DFT results

[r²SCAN+rVV10] orthorhombic (Pca2_1) Hf0.5Zr0.5O2(001) ferroelectric capacitor with Mo(110) electrodes at zero bias, 8 cation planes thick, ordered alloy, bcc Mo strained to fit the film, abrupt single-domain model, polarization counted from cubic fluorite, at the interface that the polarization points away from (remark: not checked against measurements): areal number density of film Zr to electrode Mo contacts = 13.9 per nm², min. contact length (film Zr to electrode Mo) = 2.93 angstrom, interatomic distance averaged over Zr(film)···Mo(electrode) contacts = 3.41 angstrom